Calculations on the transition state for diffusion of F into the Sc-terminated ScSi(010) surface (axes c < a < b, 1.7 F atoms/nm², between its most stable site on the surface and that up to 2.15 Å deep) with rev-vdW-DF2 (remark: the saddle leads to a state with a displaced host atom) yield a lower frequency of the two F modes orthogonal to the reaction coordinate in a rigid host of 261 1/cm and a F vib. freq. (fixed host, higher of 2 modes ⊥ to path) of 440 1/cm. Calculations on the transition state for F penetration into the Cu(100) surface (1.7 F atoms/nm² coverage, between the energetically preferred surface site and the preferred site 2.15 to 4.3 Å below the surface) with rev-vdW-DF2 (remark: the saddle leads to a state with a displaced host atom) yield a lower frequency of the two F modes orthogonal to the reaction coordinate in a rigid host of 172 1/cm and a F vib. freq. (fixed host, higher of 2 modes ⊥ to path) of 284 1/cm.